Simulation summary

Calculations on the reactant complex of the gas-phase reaction MoO2Br2 + SiH3OH → MoO2(OSiH3)Br + HBr (singlet; second reactant: a molecular model of a lone silanol, in its smallest model; surface modeled: silica) with ωB97X-D3(BJ) yield a H–Br distance (bond formed in the reaction) of 2.67 Å and a Mayer bond order (MBO) of the H–Br bond created during the reaction of 0.00.